Simulation summary

crystal; symmetry; case; method; remark; result
cobalt(II) hexafluoroantimonate (CoSb2F12); P-1, triclinic; two-dimensional crystal, 2 layers; r²SCAN+rVV10; -; "average nearest-neighbour interatomic distance 1.905 angstrom; vertical height h between the lowest and highest atoms 15.45 angstrom; average interlayer distance d 8.133 angstrom"
AuSn4Sb; C2/c; (001) surface, 11.8 Å film; PBEsol; -; "average nearest-neighbour interatomic distance 2.826 angstrom; z_max − z_min of the slab's atomic positions 10.40 angstrom; minimum nearest-neighbour distance 2.759 angstrom"
Y2CF2; -; (11-20) film, about 7 Å thick (on the ordered crystal's own axes), with Lu for the outermost Y; PBEsol; -; "average nearest-neighbour interatomic distance 2.238 angstrom; vertical height h between the lowest and highest atoms 5.522 angstrom; minimum distance d_min from a substitution site to any atom in the rest of the slab 2.172 angstrom"
Hf2ZrC3; I4/mmm; (110) surface, 9.3 Å film; r2SCAN; -; "average nearest-neighbour interatomic distance 2.278 angstrom; z_max − z_min of the slab's atomic positions 7.000 angstrom; minimum nearest-neighbour distance 2.227 angstrom"
Bi2In6Ni; P-62m, hexagonal; (10-10) slab, 20.6 Å film; r2SCAN; -; "average nearest-neighbour interatomic distance 2.830 angstrom; z_max − z_min of the slab's atomic positions 17.96 angstrom; minimum nearest-neighbour distance 2.696 angstrom"
RbSb2TlZn2; P-3m1, trigonal; (11-20) slab, 9.0 Å film; r2SCAN; -; "average nearest-neighbour interatomic distance 2.833 angstrom; z_max − z_min of the slab's atomic positions 7.592 angstrom; minimum nearest-neighbour distance 2.486 angstrom"
CuTeY2; Cmcm, orthorhombic; (001) slab, 8.7 Å film; r2SCAN; -; "average nearest-neighbour interatomic distance 2.849 angstrom; z_max − z_min of the slab's atomic positions 7.153 angstrom; minimum nearest-neighbour distance 2.495 angstrom"
caesium tribromide (CsBr3); R-3m, rhombohedral; (11-20) slab, 9.6 Å film; HSE06; -; "average nearest-neighbour interatomic distance 2.837 angstrom; z_max − z_min of the slab's atomic positions 6.912 angstrom; minimum nearest-neighbour distance 2.540 angstrom"
Ga2PSb; Cm; (010) surface, 6.1 Å film; HSE06; -; "average nearest-neighbour interatomic distance 2.425 angstrom; z_max − z_min of the slab's atomic positions 4.822 angstrom; minimum nearest-neighbour distance 2.320 angstrom"
Mg3N3W; Cmcm, orthorhombic; (001) slab, 11.1 Å film; r2SCAN; -; "average nearest-neighbour interatomic distance 2.005 angstrom; z_max − z_min of the slab's atomic positions 9.122 angstrom; minimum nearest-neighbour distance 1.831 angstrom"
SbSnTe3; P2_1/m, monoclinic; two-dimensional crystal, 1 layer; r²SCAN+rVV10; -; "average nearest-neighbour interatomic distance 2.992 angstrom; vertical height h between the lowest and highest atoms 7.462 angstrom; lattice parameter along the a axis 4.197 angstrom; lattice constant b 7.298 angstrom"
Ca2PdPt; Fm-3m, cubic; (110) slab, 9.7 Å film; r2SCAN; -; "average nearest-neighbour interatomic distance 2.902 angstrom; z_max − z_min of the slab's atomic positions 7.609 angstrom; minimum nearest-neighbour distance 2.869 angstrom"
GaLa4Zn3; R-3m, rhombohedral; (11-20) slab, 7.8 Å film; r2SCAN; -; "average nearest-neighbour interatomic distance 3.155 angstrom; minimum nearest-neighbour distance 3.116 angstrom"
Ti2ZrMoC4; R3m; (11-20) surface, 7.8 Å film; r2SCAN; -; "average nearest-neighbour interatomic distance 2.074 angstrom; z_max − z_min of the slab's atomic positions 6.444 angstrom; minimum nearest-neighbour distance 1.917 angstrom"
GaNTi2; R3m, rhombohedral; (11-20) slab, 5.9 Å film; r2SCAN; -; "average nearest-neighbour interatomic distance 2.144 angstrom; z_max − z_min of the slab's atomic positions 4.408 angstrom; minimum nearest-neighbour distance 1.915 angstrom"
LiO6Si2V pyroxene; -; (001) slab, 4.9 Å film; r2SCAN; -; "average nearest-neighbour interatomic distance 1.656 angstrom; z_max − z_min of the slab's atomic positions 4.579 angstrom; minimum nearest-neighbour distance 1.562 angstrom"
KLaNb2O6; I-42m, tetragonal; (100) slab, 8.5 Å film; r2SCAN; -; "average nearest-neighbour interatomic distance 2.079 angstrom; z_max − z_min of the slab's atomic positions 7.670 angstrom; minimum nearest-neighbour distance 1.895 angstrom"
Cr3V5; P4/mmm, tetragonal; (110) slab, 8.2 Å film; r2SCAN; -; "average nearest-neighbour interatomic distance 2.405 angstrom; z_max − z_min of the slab's atomic positions 6.022 angstrom; minimum nearest-neighbour distance 2.382 angstrom"
CrNi2; I4/mmm, tetragonal; (001) slab, 16.0 Å film; r2SCAN; -; "average nearest-neighbour interatomic distance 2.431 angstrom; z_max − z_min of the slab's atomic positions 14.13 angstrom; minimum nearest-neighbour distance 2.422 angstrom"
Bi2HgSn2; P4/mbm, tetragonal; (100) slab, 8.6 Å film; PBEsol; -; "average nearest-neighbour interatomic distance 3.114 angstrom; z_max − z_min of the slab's atomic positions 7.549 angstrom; minimum nearest-neighbour distance 3.093 angstrom"
HgS2Zn; R3m, rhombohedral; (11-20) slab, 7.9 Å film; HSE06; -; "average nearest-neighbour interatomic distance 2.348 angstrom; z_max − z_min of the slab's atomic positions 6.678 angstrom; minimum nearest-neighbour distance 2.281 angstrom"
Au2NiPdSn6; P2_1/c, monoclinic; (010) slab, 6.4 Å film; r2SCAN; -; "average nearest-neighbour interatomic distance 2.610 angstrom; z_max − z_min of the slab's atomic positions 5.216 angstrom; minimum nearest-neighbour distance 2.512 angstrom"
In2Rh; -; slab model of the (10-10) surface, about 13 Å thick, with Mg for the outermost In; PBEsol; -; "average nearest-neighbour interatomic distance 2.669 angstrom; vertical height h between the lowest and highest atoms 10.88 angstrom; minimum distance d_min from a substitution site to any atom in the rest of the slab 2.603 angstrom"
pyrite-type GeN2; -; (001) slab, 11.7 Å film; HSE06; -; "average nearest-neighbour interatomic distance 1.615 angstrom; z_max − z_min of the slab's atomic positions 10.24 angstrom; minimum nearest-neighbour distance 1.433 angstrom"
AuSbSr2; Fm-3m, cubic; (110) slab, 11.0 Å film; HSE06; -; "average nearest-neighbour interatomic distance 3.310 angstrom; z_max − z_min of the slab's atomic positions 8.411 angstrom; minimum nearest-neighbour distance 3.266 angstrom"
CN2Ti6; P4_2/mnm, tetragonal; (001) slab, 4.6 Å film; r2SCAN; -; "average nearest-neighbour interatomic distance 1.963 angstrom; z_max − z_min of the slab's atomic positions 3.031 angstrom; minimum nearest-neighbour distance 1.905 angstrom"
Cu2GeS3; Fdd2; (010) surface, 11.2 Å film; r2SCAN; -; "average nearest-neighbour interatomic distance 2.229 angstrom; z_max − z_min of the slab's atomic positions 9.820 angstrom; minimum nearest-neighbour distance 2.174 angstrom"
Hf2S10SnZr2; C2/m, monoclinic; two-dimensional crystal, 2 layers; r²SCAN+D3(BJ); -; "average nearest-neighbour interatomic distance 2.536 angstrom; vertical height h between the lowest and highest atoms 9.075 angstrom; average interlayer distance d 5.912 angstrom"
BiMoTi4; C2/m, monoclinic; (010) slab, 6.8 Å film; r2SCAN; -; "average nearest-neighbour interatomic distance 2.688 angstrom; z_max − z_min of the slab's atomic positions 5.811 angstrom; minimum nearest-neighbour distance 2.596 angstrom"
AlCe2Ru2; Cmce, orthorhombic; (010) slab, 9.9 Å film; r2SCAN; -; "average nearest-neighbour interatomic distance 2.516 angstrom; z_max − z_min of the slab's atomic positions 8.848 angstrom; minimum nearest-neighbour distance 2.470 angstrom"
AlCrFe2; P4/mmm, tetragonal; (110) slab, 3.9 Å film; PBEsol; doubtful; "average nearest-neighbour interatomic distance 2.368 angstrom; z_max − z_min of the slab's atomic positions 2.522 angstrom; minimum nearest-neighbour distance 2.310 angstrom"
Co4InO8; F-43m; (001) surface, 4.1 Å film; r2SCAN; -; "average nearest-neighbour interatomic distance 1.855 angstrom; z_max − z_min of the slab's atomic positions 2.235 angstrom; minimum nearest-neighbour distance 1.827 angstrom"